Computed values

* SiC (P63mc), Ni on Si's site at the C core of the Frank partial of vacancy type, 4H polytype, Burgers vector 1/4[0001], line along ⟨11-20⟩, fault plane (0001), lowest core structure found, one defect per 12.3 Å of line: HSE06 on r2SCAN geometries (remark: not checked against measurements; an electronic state is unsure) transition level above the bulk valence band (-1/-2, in the bulk) 2.28 eV